Calculated properties

compound, symmetry, case, functional, result
Ni-Pd compound Ni4Pd, R-3m, "double counting: following, bands: pbesol, kelvin: 600", "PBEsol+DMFT at 600 K, paramagnetic", gap in the paramagnetic DMFT spectral function 0.0 eV
GaSi, P-1, -, r²SCAN, density ρ 4.10 g/cm³; E_hull (compound itself excluded from the hull) 23 meV/atom; cohesive energy 3.73 eV per atom; electronic DOS g(EF) 0.09 per eV per atom
Ag2Bi2O3 (silver bismuth oxide), P1, -, r²SCAN+rVV10, mean atomic volume 18 Å³ per atom
β-MnO2, P42/mnm, element: Mn, PBEsol+U+V (U and V by linear response), PBEsol+U+V max. site moment 2.67 Bohr magnetons
Bi2TeSe5, P-3m1, -, r²SCAN+rVV10, density ρ 6.87 g/cm³; E_hull (compound itself excluded from the hull) 13 meV/atom; cohesive energy 2.90 eV per atom; electronic DOS g(EF) 0.01 per eV per atom
SrNi2C2 (strontium nickel carbide), Amm2, -, r²SCAN, density ρ 5.77 g/cm³; E_hull (compound itself excluded from the hull) 189 meV/atom; cohesive energy 5.23 eV per atom; electronic DOS g(EF) 0.17 per eV per atom
Zn4SnO5, Pmn21, -, r²SCAN+rVV10, density ρ 5.77 g/cm³; E_hull (compound itself excluded from the hull) 39 meV/atom; cohesive energy 4.03 eV per atom
V6SiO8, P63mc, -, HSE06, calculated VBM–CBM gap 2.8 eV
CaNi5N4 (calcium nickel nitride), P-4m2, -, r²SCAN, "maximum on-site magnetic moment 0.97 Bohr magnetons; magnetisation μ0M 0.18 T; modulus of the electron spin polarization P(EF) 53 %; lowest energy among non-FM spin configurations, referenced to FM -13 meV per magnetic atom"
MgV2S3 (magnesium vanadium sulfide), R-3c, -, GGA-PBEsol, elastic shear modulus 56 GPa; modulus of elasticity 140 GPa
La-Rh-Pt compound La3Rh2Pt, R-3c, -, r²SCAN, mean atomic volume 25 Å³ per atom
Ca3CSe, P63mc, -, r²SCAN, mean atomic volume 28 Å³ per atom